{"formula": "GaAl2Sb3", "sg": "P3m1", "case": "(11-20) surface, 4.3 Å film", "xc": "SCAN", "ionization potential [eV]": 5.22}